Computed values

model 4 of SiO2 on polar 4H-SiC surfaces, regular C-C bond with added F (charge +1; 0.2 Å into the 4H-SiC from the interface at the Si face (0001) of 4H-SiC; nearest its centre are C at 1.0 Å, C at 1.6 Å and C at 1.9 Å) in a stack by PBEsol on HSE06 geometries (remark: atoms' shifts narrowly missed their lab check; one small model of the interface; the passivant doesn't stay bonded at the defect; a bond of the stack has broken; the named bond stays whole, and another breaks) -> initial-state O 1s XPS shift produced by the defect at a single atomic site 3.5 Å from its center 0.34 eV, defect-induced chemical shift of the oxygen 1s binding energy (initial state, one atom, lower-valued of 2 environments at 3.6 Å from the defect centre) 0.14 eV, defect-induced O 1s XPS binding energy shift in the initial-state approximation for the one atom of the higher-valued of 2 types located 3.6 Å from the center of the defect 0.41 eV, initial-state C 1s XPS shift produced by the defect at a single atomic site 3.7 Å from its center 0.57 eV, initial-state Si 2p XPS shift produced by the defect at a single atomic site 3.7 Å from its center 0.80 eV, initial-state O 1s XPS shift produced by the defect at a single atomic site 4.0 Å from its center 0.15 eV
SiC [P63mc], As on Si's site at the Si core of the basal 90° Shockley partial, 4H polytype, Burgers vector 1/3⟨1-100⟩, line along ⟨11-20⟩, glide plane (0001), core structure: glide set, with the single-period reconstruction, one defect per 12.3 Å of line by r2SCAN meta-GGA -> As nearest-neighbour distance at the dislocation core (q = +1) 1.92 Å, Loewdin partial charge of the arsenic atom at the dislocation core, for overall defect charge +1 0.76 e, distance from the dislocation core center to the most stable site, q = +1 1.3 Å, excess Voronoi volume, in the undecorated dislocation core, of the lowest-energy site for defect charge +1 13.2 %
N2O on the Rh(111) surface at a hexafluoroacetylacetonate precoverage of 1.3 nm⁻², 1.57 nm² cell, hfac: hexafluoroacetylacetonate by optB88-vdW//rev-vdW-DF2 (remark: the same calculation in rev-vdW-DF2 missed its lab check on clean surfaces; the clean surface's cell may differ in width) -> shift in adsorption energy vs. the clean surface (positive if weaker) 0.00 eV
bare (110)-oriented NiAl surface, ordered monolayer of the phosphonic acid C4H11O3P (R-PO(OH)2 → RPO3* + H2, R = butyl), 3.46 molecules per nm², 2 per cell by rev-vdW-DF2 (remark: not checked against measurements) -> work function of the unfunctionalized surface 4.91 eV
amorphous SiOₓ with x = 1.75 (modelled as Si40O70), one He atom by transition-state theory on rev-vdW-DF2 on r²SCAN+rVV10 geometries (remark: not checked against measurements; the glass is a bond-switching model; uncertain by an order of magnitude or more; a real film may be far more permeable) -> lg P at 25 °C (permeability P in mol/(m·s·Pa), dilute permeant, median over 5 cells) -18.0, lg P at 200 °C (permeability P in mol/(m·s·Pa), dilute permeant, median over 5 cells) -16.3, lg P at 400 °C (permeability P in mol/(m·s·Pa), dilute permeant, median over 5 cells) -15.3, lg P at 900 °C (permeability P in mol/(m·s·Pa), dilute permeant, median over 5 cells) -14.4
hydroxylated monoclinic HfO2(001), with 7.6 bridging OH per nm², reaction O-H* + SiH(NMe2)3 → O-SiH(NMe2)2* + HNMe2 (first ligand exchange), 1.06 nm² cell by HSE06-D3(BJ)//r²SCAN+rVV10 -> calculated thin-slab E_g including surface states prior to reaction 5.94 eV, slab HOMO energy vs. vacuum before reaction -7.85 eV, pre-reaction slab LUMO (vs. vacuum) -1.92 eV, calculated band gap E_g of the thin slab with surface states at the transition-state geometry 4.13 eV, calculated post-reaction bandgap of the thin slab with surface states included and any volatile product desorbed 4.88 eV, slab HOMO energy vs. vacuum after reaction (any gas-phase product removed) -6.08 eV
zinc-blende InP, nickel interstitial (Ni_i) by DD-RSH-CAM (remark: a lower state may be missing; unreliable, as a larger cell changes the relaxation energy greatly; this method missed its lab check on levels) -> structural relaxation energy after a defect of charge +2 captures an electron 0.19 eV
reaction Ru(acac)2(CO)2* → Ru(CH3C(O)CC(CH3)O)(acac)(CO)2* + H* on Al-terminated RuAl(100) precovered with 4.3 C2H5 per nm², 1.61 nm² cell, acac: acetylacetonate by harmonic transition-state theory on optB88-vdW//rev-vdW-DF2 (remark: the same calculation in rev-vdW-DF2 missed its lab check on clean surfaces' barriers; may be too fast, as any rise to the separated fragments isn't counted) -> 200 °C forward rate constant, log10(k/s⁻¹) 9.6, 300 °C forward rate constant, log10(k/s⁻¹) 10.2, 400 °C forward rate constant, log10(k/s⁻¹) 10.7
decomposition of SiH3N(CH3)2* to SiH2N(CH3)2* + H* over Co/Si-terminated CoSi(100) in the presence of coadsorbed N(CH3)2 (3.4 nm⁻²), 1.17 nm² cell by rev-vdW-DF2 (remark: this method missed its lab check on clean surfaces' barriers; the layer rearranges into a higher form than its reference, and a lower one may exist) -> transition-state energy relative to the gas-phase reactant -1.12 eV, difference in gas-referenced transition-state energy between the covered and clean surfaces (covered − clean) 0.85 eV
a-Ga-Zn-O (cation ratio Ga:Zn = 2:1), Zn atom (neighbours O at 1.95, 1.96, 2.03 and 2.46 Å; nearest metal Zn at 3.01 Å; 2.07 Å from the defect) at an O vacancy with one H 3.0 Å away (charge 0; as H on metal; the missing O was bonded to 2 Ga and 2 Zn; the metals nearest to the vacant site are Ga at 1.9 Å, Zn at 2.1 Å, Ga at 2.1 Å, Zn at 3.2 Å and Ga at 3.2 Å) by LAK on r²SCAN geometries (remark: a learned potential made the glass; this form is never the stable one in HSE06) -> s-orbital spin population in the atom's PAW sphere 0.010 electrons, n_p↑ − n_p↓ within the atomic PAW sphere 0.011 electrons, on-site d spin population (PAW sphere) 0.007 electrons
Si2H6(ads) → SiH3SiH2(ads) + H(ads) on TaSi2(10-12) (Si termination, I precoverage 6.5 nm⁻²), 1.53 nm² cell by rev-vdW-DF2 (remark: not checked against measurements; the surface itself rearranges; an adsorbed state may be short-lived; the search may have missed a lower arrangement of the layer) -> Δ_rE for separately adsorbed species 0.79 eV
Re(0001) with 3.8 O/nm² on the terrace, etch step *ReO2 + *O → ReO3(g) (the Re is an adatom, and takes O from the terrace), 1.05 nm² cell by RPBE//r²SCAN+rVV10 (remark: not checked against measurements; the open-shell product is less sure) -> reaction energy with the separated products as the final state 3.52 eV, ΔE_des of the gaseous product 3.08 eV, desorption energy of the gas-phase product from its most stable adsorbed configuration found 3.08 eV